{"formula": "orthorhombic NbOF3", "sg": "P212121, orthorhombic", "xc": "r2SCAN", "volume [Å³/atom]": 13.3}